Formula & System & Functional & Remark & Result \\
\hline
gaseous PtMe⁺ & singlet, cation of: methylplatinum & r2SCAN-D4//ωB97X-D3(BJ) & lacks the spin-orbit correction & triplet energy relative to the singlet (without ZPE) 0.06 eV \\
Pt(PF$_{3}$)$_{3}$ + H$_{2}$ → PtH$_{2}$(PF$_{3}$)$_{3}$ (gas phase, oxidative addition) & - & transition-state theory with Eckart tunneling on PW6B95-D3(BJ)//ωB97X-D3(BJ) & the same calculation in ωB97M-V missed its lab check on rates; part of the path wasn't followed, so the barrier may be higher; may be far slower at low pressure & log10 k at 100 °C (high-pressure limit, k in cm³ molecule⁻¹ s⁻¹) -17.0; log10 k at 200 °C (high-pressure limit, k in cm³ molecule⁻¹ s⁻¹) -15.8; log10 k at 300 °C (high-pressure limit, k in cm³ molecule⁻¹ s⁻¹) -15.0; log10 k at 400 °C (high-pressure limit, k in cm³ molecule⁻¹ s⁻¹) -14.4 \\
hydroxylated monoclinic HfO$_{2}$(-111) surface (2.3 terminal OH/nm², 2.3 bridging OH/nm²) & O atom (bonded to H and S; donating an H bond to O) of intact adsorbed MeSO3H, surface concentration Γ = 0.76 nm⁻² & r2SCAN ΔSCF on r2SCAN+rVV10 geometries & not checked against measurements; at best metastable, as a reacted form is lower & core-level O 1s binding-energy shift (relative to O bonded to H and S in gaseous MeSO3H) -0.44 eV; initial-state part of the O 1s shift (relative to O bonded to H and S in gaseous MeSO3H) 1.03 eV; final-state (screening) part of the O 1s shift (relative to O bonded to H and S in gaseous MeSO3H) -1.47 eV \\
cleavage of SiH$_{2}$N(CH$_{3}$)$_{2}$* into N(CH$_{3}$)$_{2}$* and SiH$_{2}$* on MnP-type RhSi(011) terminated by Si (axis convention b < a < c) & - & rev-vdW-DF2 & this method missed its lab check; the top lies below the separated reactants or products & barrier height from the adsorbed reactant to the transition state 0.58 eV \\
clean TiN(100) & reaction RuO4 → RuO3* + O* at a full inhibitor layer of trimethoxy(phenyl)silane (bound by SiPh(OMe)3 → SiC8H11O2* + CH3O*; 1.1 per nm²), less one molecule per cell,, supercell area of 1.78 nm² & r2SCAN+rVV10 & not checked against measurements; other bonds change too & ΔE, separated reactants → adsorbed products -9.31 eV \\
decomposition of chemisorbed or physisorbed RhH(PF$_{3}$)$_{4}$ to surface-bound Rh(PF$_{3}$)$_{4}$ and H on Al/Rh-terminated RhAl(110) & - & harmonic transition-state theory on optB88-vdW//rev-vdW-DF2 & the same calculation in rev-vdW-DF2 missed its lab check on barriers; further bonds break past the saddle & log10 of the forward rate constant in s⁻¹ at 200 °C 10.4; log10 of the forward rate constant in s⁻¹ at 300 °C 10.8; log10 of the forward rate constant in s⁻¹ at 400 °C 11.1; log10 of the backward rate constant in site⁻¹ s⁻¹ at 300 °C and unit coverages 0.4; log10 of the reaction probability per gas-surface collision at 300 °C -0.6 \\
SiO$_{2}$/Si(110) interface & Si dangling bond (backed by three Si, a centre of the Pb family) with added H near the interface, at a depth of 0.8 Å in the Si from interface 2 & HISS & one site in one model; a lower structure may be missing; the same calculation in HSE06 missed its lab check & energy released on binding a free H atom, with the defect in charge state 0 both before and after 3.42 eV; dissociation energy to release a free H atom with the Fermi level at the VBM of Si (positive if bound) 3.18 eV; binding energy relative to an isolated H atom with the Fermi level at Si midgap (positive = bound) 3.42 eV; hydrogen binding energy referenced to the free atom for a Fermi level at the silicon conduction band edge (positive when bound) 3.42 eV \\
elementary step CH$_{3}$CNHCH$_{2}$* → CH$_{3}$CNCH$_{2}$* + H* on the Ni-terminated (100) surface of δ-Ni$_{2}$Si (axes b < a < c) & - & RPBE//rev-vdW-DF2 & - & barrier height from the adsorbed reactant to the transition state 1.43 eV \\